Calculated properties

clean wurtzite ZnO(10-10) surface, reaction Zr(NMe2)4 → Zr(NMe2)3* + NMe2* (dissociative adsorption), 1.34 nm² cell by r²SCAN+rVV10 (remark: crowded by its periodic images; the saddle covers only a later part of the step) → d(Zr–O) at the TS (bond formed) 2.13 Å, d(N–Zn) at the TS (bond formed) 1.93 Å, R(Zr-N) in the transition-state geometry, bond broken 2.97 Å, lower bound on ν<sub>imag</sub> at the transition state 42 cm-1
amorphous SiO2 with 4.1 OH per nm², reaction (O)2ZrCl2* + H2O → (O)2ZrCl(OH)* + HCl (co-reactant's ligand exchange; following O-H* + ZrCl4 → O-ZrCl3* + HCl and then O-H* + O-ZrCl3* → (O)2ZrCl2* + HCl; the grafted Zr is bonded to two O and one OH of the surface), 1.45 nm² cell by r²SCAN+rVV10 (remark: one patch of a glass that a learned potential made) → TS bond length of the new Zr-O bond 2.00 Å, TS bond length of the new H-O bond 1.02 Å, TS bond length of the new H-Cl bond 1.44 Å, transition-state O-H bond length, shorter of the two bonds broken 1.36 Å, interatomic O-H distance at the TS for the longer of two bonds that break 1.56 Å, saddle-point distance R(Zr···Cl) of the bond broken in the reaction 2.76 Å